Simulation summary

compound & system & method & remark & result \\
\hline
the reaction HCOOH* → CHOH* + O* on Rh(211) precovered with 5.6 Cl per nm² & 1.07 nm² cell & harmonic transition-state theory on RPBE//rev-vdW-DF2 & the barrier may be too high, as the path starts above the reactants' lowest state & common logarithm of the rate constant of the back reaction in s⁻¹ per site, at 300 °C and unit coverages 6.4; log₁₀ of the reaction probability per gas-surface collision at 300 °C, without blocking by the layer -24.6 \\
dissociation of adsorbed Ru(dmbd)(CO)$_{2}$ into adsorbed Ru(CO)$_{2}$ and adsorbed dmbd on Ru(0001) & dmbd: 2,3-dimethylbutadiene & harmonic transition-state theory on rev-vdW-DF2 & this method missed its lab check on barriers; a ligand is bound by another atom than usual; an earlier saddle may be higher; only an estimate, as no saddle converged & common logarithm of the rate constant of the back reaction in s⁻¹ per site, at 300 °C and unit coverages 1.0 \\